Simulation summary

Within HSE06 on r2SCAN geometries, an O atom (bonded to 2 In, 1 Ga and 1 Zn at 1.88 to 2.36 Å) in amorphous InGaZnO₄ with a low mass density of 4.75 g cm⁻³ (non-defective cell, melt-quench realization 1) (remark: such values missed their lab check; a learned potential made the glass) is found to have a quadrupole coupling C_Q of ¹⁷O of 4.39 MHz.